IGZO in P2/m, no. 10, N_{O}, Ga and Zn ordered in rows, charge -1, on the O site with 2 Ga at 1.90 Å and 2 Zn at 1.99 to 2.34 Å, atom: Zn with 1 N at 1.93 Å and 4 O at 2.00 to 2.48 Å, 1.9 Å from the defect | r2SCAN | Zn Bader charge q (ground state): 1.26 e | Zn Bader charge variation ΔQ with respect to the perfect lattice: -0.07 e